Simulation summary

Calculations on BaSrMn2O6 (space group P-6m2, hexagonal) with PBEsol (remark: not the ground state) yield a volume of 13 Å³ per atom.